First-principles data

With HSE06 hybrid DFT, we obtain for gallium on the arsenic site neighboring sulfur on the arsenic site in GaAs (charge 0, spin 1/2, about C1 symmetry, nucleus: Ga with 1 Ga at 2.37 Å and 3 As at 2.46 to 2.47 Å, 2.37 Å from the atom with the most spin) (remark: sensitive to the k-mesh) a spin density integrated over the atom's Voronoi cell of 0.002 electrons, a net s-electron spin within the atom's projector augmented-wave sphere of -0.004 electrons, an integrated p spin density inside the atomic PAW sphere of -0.004 electrons and a d-orbital spin population in the atom's PAW sphere of 0.005 electrons.
Calculations on interstitial Ag in wurtzite GaN (space group P63mc) (charge +1) with r2SCAN meta-GGA yield a net Bader charge of one gallium atom located 1.1 Å from the centre of the defect of 1.54 e, a N Bader charge averaged over 2 atoms located 1.9 Å from the center of the defect of -1.57 e, a net Bader charge of one nitrogen atom located 2.4 Å from the centre of the defect of -1.60 e, a net Bader charge of one nitrogen atom located 2.7 Å from the centre of the defect of -1.53 e, a Ga Bader charge averaged over 2 atoms located 3.0 Å from the center of the defect of 1.60 e and a net Bader charge of one nitrogen atom located 3.1 Å from the centre of the defect of -1.67 e.
Calculations on an O atom (bonded to 2 In and 2 Zn; 3.04 Å from the defect) at interstitial H (charge -1; as H on metal; nearest metals In at 1.8 Å, Zn at 1.8 Å, Zn at 2.8 Å, Zn at 2.9 Å and Zn at 3.0 Å) in non-crystalline In-Zn oxide of metal composition In:Zn = 1:5 with HSE06 on r2SCAN geometries (remark: such values missed their lab check; a learned potential made the glass; usually not the lowest form at this charge) yield an oxygen-17 quadrupolar coupling C_Q of 1.93 MHz.
With transition-state theory on RPBE with r2SCAN+rVV10's prefactor, we obtain for a single W adatom on Ru(0001) with Zr in a quarter of its top layer (remark: not checked against measurements; the added element's arrangement is assumed) a hopping rate per path in the easiest direction at 25 °C of 6.6e-27 s⁻¹, a hopping rate per path in the easiest direction at 100 °C of 4.1e-19 s⁻¹, a hopping rate per path in the easiest direction at 250 °C of 3.1e-10 s⁻¹ and a hopping rate per path in the easiest direction at 400 °C of 2.6e-05 s⁻¹.
With PBEsol on r2SCAN geometries, we obtain for Ir on Al's site in OsAl (space group Pm-3m) (remark: not checked against measurements) a solution energy of Ir relative to bulk Ir and bulk Al of 2.06 eV.
With r2SCAN-D4/SMD//B3LYP-D4, we obtain for the aqueous cleavage of the Ge-O bond of Ge(GeH3)3-OH (a cluster model of germanium) by F⁻ (3 further explicit waters, etchant at 1 mol/L, associative path) (remark: this method missed its lab check) a ΔG of the product complex vs. separated reactants (25 °C) of 73.0 kJ mol⁻¹.
Calculations on an O vacancy holding one H in amorphous In-Sn oxide (In:Sn = 1:1) (charge 0, with H bonded to Sn at 1.85 Å, In at 2.01 Å, In at 2.42 Å, and 2.55 Å from the nearest O) with r2SCAN meta-GGA (remark: a learned potential made the glass) yield a net atomic charge of H from Bader analysis of -0.47 e.
With DFT (PBEsol), we obtain for (Ca, Si) co-doped layered hexagonal GaN with 8.33% Ca and 8.33% Si on the cation sites, layers held flat (clamped to the wurtzite phase's (0001) plane at 0% biaxial strain, one quasi-random Ga40Ca4Si4N48 cell) (remark: the same calculation in HSE06 missed its lab check) a calculated bandgap (counting any defect levels) of 1.6 eV.
With HISS, we obtain for nitrogen on the oxygen site in cubic Sc₂O₃ (space group #206) (net spin 1 μB at charge +2 and 0 μB at charge +1) (remark: such values missed their lab check) a spectral width of the emission at T = 0 K (e⁻ capture, initial q = +2) of 0.69 eV and an emission FWHM at 0 K for hole capture in charge state +1 of 0.70 eV.
With r2SCAN+rVV10, we obtain for the reaction O-H* + AlCl3 → O-AlCl2* + HCl (first ligand exchange) on hydroxylated In₂O₃ (bixbyite) (111), 3.4 bridging OH/nm^2 (1.78 nm² cell) (remark: the saddle may be that of another motion) a ZPE correction to the activation barrier, relative to the adsorbed state of -0.08 eV and a zero-point correction to ETS, with the separated reactants as the zero of energy of -0.04 eV.
Calculations on crystalline SiGe (F-43m) containing 6.25 Mg_Si impurities per hundred Si sites (1.5×10²¹ cm⁻³) (ordered alloy, periodic array of neutral dopants, at the undoped r2SCAN lattice, no spin-orbit coupling) with TASK on r2SCAN geometries (remark: not checked against measurements) yield a ΔEV on doping (host-core aligned) of 0.425 eV, a Bloch character retained by the valence band edge of 77 %, a proportion of the VBM wavefunction residing on Mg of 2.1 %, a host-core-aligned shift of the conduction band minimum (CBM) with doping of 0.154 eV, a spectral weight retained by the conduction band edge of 93 % and a CBM weight on Mg of 0.6 %.
Calculations on lithium on the gallium site neighboring the hydrogen interstitial in β-Ga₂O₃ (space group #12) (charge 0, spin 1/2, on the Ga site with 4 O at a mean 1.84 Å, about C1 symmetry, nucleus: Li with 4 O at 1.79 to 2.01 Å, part of the defect, 1.9 Å from the atom with the most spin) with HSE06 hybrid DFT yield an A(⁷Li) principal value (smallest in magnitude) of 2.63 MHz, an intermediate-magnitude principal value of the ⁷Li hyperfine tensor of -5.91 MHz and a largest-magnitude principal value of the ⁷Li hyperfine tensor of -6.79 MHz.
With r2SCAN + Kubo-Greenwood on PBEsol geometries, we obtain for randomly placed Br atoms on Al sites in Al (space group Fm-3m) (5.8 per 100 lattice sites, atoms at rest, averaged over directions) (remark: the lattice partly rebuilt itself on relaxing; a cell changed shape, which a film might not allow) a residual resistivity ρ0 of 26.6 μΩ·cm and a residual resistivity per unit defect concentration of 4.6 μΩ cm per % of sites.
With r2SCAN+rVV10 on r2SCAN geometries, we obtain for one impact of a neutral 25 eV Ar atom on Si₀.₅Ge₀.₅(100)-p(2×2) (clean, buckled dimers) (incident along the normal, on a line that passes 0.80 Å from Ge at the top and 1.81 Å from Ge 1.5 Å below the top, slab at 0 K) (remark: not checked against measurements; one trajectory, not a mean) a post-impact energy of the relaxed slab and all species leaving it, kinetic energy excluded, with respect to the original slab and the isolated projectile of 1.64 eV.
With r2SCAN+rVV10, we obtain for a surface Cu atom (bonded to 7 Cu, and to Si of the adsorbate; level with the adsorbate-free surface's top heavy atom; one of 2 alike) beside the adsorbed product of the step SiH2Cl2 → SiH2Cl* + Cl* on clean Cu(110) (coverage 0.93 per nm²) (remark: the product may have lower forms) a minimum Cu–Cu bond length of 2.45 angstrom, a maximum Cu–Cu bond length of 2.55 angstrom and a Cu–Si bond length to the adsorbate of 2.66 angstrom.
With rev-vdW-DF2, we obtain for N₂H₄ on the (111) surface of rhodium precovered with 9.9 fluorine atoms per nm² (1.01 nm² cell) a Bader net charge Q_ads of 0.61 e, an adsorption-induced work function change of -1.07 eV and a highest-frequency harmonic mode of the adsorbate of 3333 cm^-1.
With PBEsol ΔSCF on r2SCAN+rVV10 geometries, we obtain for a Cl atom (in Cl3Ta; bonded to Ta, and to 3 Ta of the surface; one of 2 alike) of reacted TaCl5 (split into Cl3Ta (on Ta) and 2 × Cl (on Ta)) on clean Ta(110) (coverage 0.81 per nm²) (remark: its lab check passed, but had no case like this; other products may be lower) an EB(Cl 2p3/2) (EF = 0, calibrated to one experimental line) of 200.23 eV.
With LDA on r2SCAN+rVV10 geometries, we obtain for a polar orthorhombic Hf₀.₅Zr₀.₅O₂(111) thin film (space group Pca2_1) with platinum (111) top and bottom electrodes shorted together (6 cation planes thick, ordered alloy, fcc Pt strained to fit the film, abrupt single-domain model, polarization counted from cubic fluorite, with La in place of all the outermost cations and 1/2 O removed for each outermost cation at its top interface, polarized away from the top interface) (remark: the same calculation in HSE06 missed its lab check) an electron injection barrier at the electrode from which the polarization points away of 2.95 eV, an electron barrier Φe at the interface with positive bound polarization charge of 1.99 eV, a hole injection barrier at the electrode from which the polarization points away of 0.92 eV and a p-type Schottky barrier with polarisation pointing towards the interface of 1.89 eV.
Calculations on the reaction O-H* + Ni(dmap)2 → O-Ni(dmap)* + Hdmap (first ligand exchange; dmap = 1-dimethylamino-2-propoxo) on α-cristobalite SiO₂(101) terminated by 4.9 non-geminal single silanol groups per nm² (1.63 nm² cell) with RPBE//r2SCAN+rVV10 (remark: r2SCAN+rVV10 missed its lab check on barriers; a lower path may exist; a spin crossing wasn't calculated) yield an Ea from the adsorbed state of 0.81 eV, a saddle-point energy relative to the separated reactants of 0.58 eV, a reverse barrier from the adsorbed products of 0.06 eV and an energetic span of the reaction path, desorption included (largest rise from any state to a later one) of 0.81 eV.
With PBEsol on HSE06 geometries, we obtain for tungsten on the hafnium site neighboring yttrium on the hafnium site in ordered Hf₀.₅Zr₀.₅O₂ (space group #7) (polar orthorhombic phase, Hf and Zr in alternate (001) planes, charge -1, spin 1, about C1 symmetry, nucleus: Zr with 7 O at 2.04 to 2.31 Å, 3.43 Å from the atom with the most spin) (remark: hardly checked against measurements for such a metal; the isotropic part lacks core polarization) a ⁹¹Zr dipolar hyperfine term T (A∥ = a_iso + 2T) of -0.53 MHz.
Calculations on a (01-12) slab of TiSi₂ (space group #180) (C40 structure, 15.3 Å slab, relaxed in the 1×1 cell, cut between atomic planes 0.44 Å apart, with 1 Si per cell outermost on one side and 2 Si per cell on the other, on the side cut with 1 Si per cell outermost, for the Ti atom 1.08 Å below the outermost atom) with r2SCAN meta-GGA (remark: r2SCAN probably overstates the clean faces' magnetism) yield an outward relaxation relative to the bulk-terminated position of -0.08 angstrom, a lateral atomic relaxation from the bulk-truncated position of 0.12 angstrom, a Bader effective charge Q of 1.21 e and a minimum Ti-Si distance of 2.538 angstrom.
With r2SCAN meta-GGA, we obtain for Ti on Si's site next to interstitial O in 4H-SiC (space group P63mc) (in its lowest form at each charge) (remark: not checked against measurements) a V_rel (q = -2, EF = VBM) of 15.0 Å3, a relaxation volume in charge state -2 with the Fermi level at the conduction band minimum of 14.3 Å3, a dE_f/dε_∥ ((001) biaxial strain, tension positive, charge state -2, EF = E_VBM) of -333 meV/%, a strain derivative of the defect formation energy for uniaxial stress along [100] (tensile strain positive), charge state -2, EF at the VBM, minimum over defect orientations of -138 meV/% and a maximum strain derivative of the defect formation energy over orientations, uniaxial tension along [100], charge state -2, Fermi level at the VBM of -125 meV/%.
With r2SCAN meta-GGA, we obtain for boron diffusing interstitially in MoP (space group #187) (remark: not checked against measurements) a [001] migration barrier ΔE_mig without zero-point vibrational energy (ZPVE) of 0.82 eV and an energy barrier to diffusion along [001] with zero-point correction of 0.80 eV.
With binary-encounter-Bethe (BEB) theory on G0W0 levels//ωB97X-D3(BJ), we obtain for gaseous SiI3 (name: triiodosilyl radical) (remark: not checked against measurements) a total electron impact ionisation cross-section at 70 eV of 19.7 Å², a total electron impact ionisation cross-section at 100 eV of 17.8 Å², a total electron impact ionisation cross-section at 200 eV of 12.7 Å², a total electron impact ionisation cross-section at 500 eV of 6.86 Å² and a total electron impact ionisation cross-section at 1000 eV of 4.02 Å².
With r2SCAN+rVV10, we obtain for the previously adsorbate-free (110) face of rutile-structure SnO₂ loaded with 0.8 HBr per square nanometer (1.29 nm² cell) (remark: sensitive to the slab's thickness) an average Bader charge on added Br atoms coordinated to 1 Sn of -0.53 e and a mean Br-Sn bond distance for added Br coordinated to 1 Sn of 2.548 angstrom.
Calculations on O on P's site next to Si on Ga's site in zinc-blende GaP (space group F-43m) (charge +1, spin 1/2, about Cs symmetry, nucleus: Si with 1 O at 1.64 Å and 3 P at 2.27 to 2.34 Å, part of the defect, 3.9 Å from the atom with the most spin) with DD-PBE0 on HSE06 geometries (remark: this charge is never the stable one) yield a spin density integrated over the atom's Voronoi cell of 0.022 electrons.
Calculations on germanium on the aluminum site in luzonite-type Ga₀.₇₅Al₀.₂₅As (an ordered alloy, with the pure elements as reservoirs) with rev-vdW-DF2 with HSE06 band edges (remark: not checked against measurements) yield a formation energy ΔEf with the Fermi level at the center of the bandgap of 1.30 eV and a most stable charge state with the Fermi level at midgap of 1 e.
Calculations on La on Hf's site next to interstitial Li in monoclinic HfO2 (space group P21/c) (charge +1, spin 1/2, about C1 symmetry, nucleus: O with 1 O at 2.13 Å and 4 Hf at 2.18 to 2.73 Å, with the most spin) with r2SCAN on HSE06 geometries (remark: in a test radical the isotropic part was over 25% off the all-electron value) yield an isotropic hyperfine interaction with the oxygen-17 nucleus of -98.8 MHz and an electron–nuclear dipolar coupling constant T for ¹⁷O (A∥ = A_iso + 2T) of -89.3 MHz.
With TASK on r2SCAN geometries, we obtain for the P-4m2 phase of GaAlAs₂ in which sulfur substitutes for 6.25% of the arsenic atoms (1.4×10²¹ dopants per cm³) (ordered alloy, periodic array of neutral dopants, at the undoped r2SCAN lattice, no spin-orbit coupling) (remark: the same calculation in HSE06 missed its lab check) a calculated doping-induced change in the separation of the host-like conduction and valence band edges of -0.031 eV.
With HSE06//r2SCAN+rVV10, we obtain for an individual antimony adatom on the surface of monolayer 1T-ZrS₂ (remark: the same calculation in r2SCAN+rVV10 missed its lab check on barriers; the program warned about an electronic state; may depend on the cell and k-mesh) a lowest hopping diffusion barrier of 0.404 eV.
With DFT (PBEsol), we obtain for wurtzite AlN co-doped with Sr (8.33% of cation sites) and Si (8.33% of cation sites) (stress-free, one quasi-random Al40Sr4Si4N48 cell, uniform polarization reversal through the layered hexagonal structure) (remark: not checked against measurements) a ΔEsw (switching barrier) of 268.4 meV per formula unit, an end-point energy difference of the switching path (final minus initial) at fixed dopant arrangement of 1.3 meV per formula unit and a ferroelectric polarization Ps along c, half of the total reversal 2P_s of 130.5 μC/cm2.
With optB88-vdW//rev-vdW-DF2, we obtain for the surface reaction *HBr → *Br + *H on the Mo(321) surface already carrying 7.2 bromine atoms per nm² (1.11 nm² cell) (remark: the same calculation in rev-vdW-DF2 missed its lab check on clean surfaces' barriers; the saddle is mainly another motion than the bond's breaking; the clean surface's value is doubtful) a transition-state destabilisation relative to the clean surface, both energies referenced to the gas (positive = less stable) of 0.33 eV.